DFT results

optB88-vdW//rev-vdW-DF2 predicts that Mo(CH2CHCH2)4 adsorbed on Mo(110) precovered with 9.1 O per nm² (1.75 nm² cell) (remark: the same calculation in rev-vdW-DF2 missed its lab check on clean surfaces; it binds differently on the clean surface) has a change in adsorption energy relative to the clean surface (positive = weaker binding) of 0.77 eV. RPBE//rev-vdW-DF2 predicts that atomic I on the (111) facet of Ir precovered with 2.5 N,N′-dimethylacetamidinate ligands per square nanometre (1.61 nm² cell, Me-amd: N,N'-dimethylacetamidinate) (remark: the same calculation in rev-vdW-DF2 missed its lab check on clean surfaces; the clean surface's cell may differ in width) has a change in adsorption energy relative to the clean surface (positive = weaker binding) of 0.22 eV. optB88-vdW//rev-vdW-DF2 predicts that CH3CH(CH3)OH adsorbed on the MeCp-precovered Rh(111) surface (1.9 MeCp/nm²) (lateral cell area: 1.57 nm²) (remark: the same calculation in rev-vdW-DF2 missed its lab check on clean surfaces; the clean surface's cell may differ in width; it binds differently on the clean surface) has a change in adsorption energy relative to the clean surface (positive = weaker binding) of 0.05 eV. r2SCAN+rVV10//rev-vdW-DF2 predicts that Ru(acac)2(CO)2 adsorbed on Ru(0001) precovered with 13.2 Al per nm² (1.59 nm² cell, acac: acetylacetonate) (remark: the same calculation in rev-vdW-DF2 missed its lab check on clean surfaces; the surface itself rearranges; the search may have missed a lower arrangement of the layer; it binds differently on the clean surface) has a change in adsorption energy relative to the clean surface (positive = weaker binding) of -0.48 eV. optB88-vdW//rev-vdW-DF2 gives SiH3SiHSiH3 adsorbed on a Co/Si-terminated CoSi(100) slab already carrying 3.2 Me-amd per nm² (1.56 nm² cell, Me-amd: N,N'-dimethylacetamidinate) (remark: the same calculation in rev-vdW-DF2 missed its lab check on clean surfaces; the layer has a lower arrangement that the search missed; the clean surface's cell may differ in width) a change in adsorption energy relative to the clean surface (positive = weaker binding) of 3.33 eV. r2SCAN+rVV10//rev-vdW-DF2 gives SiH3CH3 adsorbed on the O-precovered (12.1 nm⁻²), Si-terminated (112) surface of tetragonal MoSi2 (lateral cell area: 1.24 nm²) (remark: the same calculation in rev-vdW-DF2 missed its lab check on clean surfaces; the surface itself rearranges; the layer has a lower arrangement that the search missed; may include a further rebuilding of the surface; it binds differently on the clean surface) a change in adsorption energy relative to the clean surface (positive = weaker binding) of -0.33 eV.